Calculated properties

Na2InSbIBr5 [#1]; GGA-PBEsol; lowest zone-centre optic mode frequency (negative when imaginary): 32.55 1/cm; ⟨ε∞⟩: 5.284; directionally averaged long-wavelength refractive index: 2.299
CdY2O4 [#63]; r2SCAN+D3(BJ); lowest zone-centre optic mode frequency (negative when imaginary): -46.28 1/cm; ⟨ε∞⟩: 4.313; directionally averaged long-wavelength refractive index: 2.077
NiSnF6 [R-3], at 5 GPa; GGA-PBEsol; lowest zone-centre optic mode frequency (negative when imaginary): 150.7 1/cm
MgLa2SnO6 [#148]; r2SCAN+D3(BJ)-ATM; lowest zone-centre optic mode frequency (negative when imaginary): -28.29 1/cm; ⟨ε∞⟩: 4.281; directionally averaged long-wavelength refractive index: 2.069; ne − no: -0.075
BaPb2F6 [#71], at 5 GPa; GGA-PBEsol; lowest zone-centre optic mode frequency (negative when imaginary): 60.12 1/cm; ⟨ε∞⟩: 3.116; directionally averaged long-wavelength refractive index: 1.765
KSrP [#166]; PET-OMat-S (machine-learned potential); lowest zone-centre optic mode frequency (negative when imaginary): 81.29 1/cm; average lattice thermal conductivity at room temperature: 1.541 W m⁻¹ K⁻¹; lattice contribution to the thermal conductivity normal to the c axis at room temperature: 1.319 W m⁻¹ K⁻¹; c-axis κ_lat at room temperature: 1.985 W m⁻¹ K⁻¹; mean phonon thermal conductivity κph at room temperature, excluding phonon-isotope scattering: 1.544 W m⁻¹ K⁻¹
InAl5P4Bi2 [#156]; r²SCAN; lowest zone-centre optic mode frequency (negative when imaginary): 17.45 1/cm
BaCaOS [#186]; GGA-PBEsol; lowest zone-centre optic mode frequency (negative when imaginary): 48.57 1/cm; ⟨ε∞⟩: 4.059; directionally averaged long-wavelength refractive index: 2.015; ne − no: -0.012